| compound | case | method | remark | adsorption energy difference from the bare surface (positive if weaker) [eV] |
|---|---|---|---|---|
| atomic O adsorbed on Ru(0001) precovered with 1.9 chd per nm² | 1.59 nm² cell, chd: 1,3-cyclohexadiene | optB88-vdW//rev-vdW-DF2 | the same calculation in rev-vdW-DF2 missed its lab check on clean surfaces; the clean surface's cell may differ in width | -0.12 |